Computed values

Crystal, Symmetry, Functional, "Absorption cross section per particle volume (C_abs/V) for a small sphere immersed in water, 400 to 700 nm [μm²/μm³]", "Absorption cross section per particle volume (C_abs/V) for a small sphere immersed in water, 700 to 1350 nm [μm²/μm³]"
Al1 C2 Ga1 Zr4, P-6m2, r²SCAN, 15, 6.0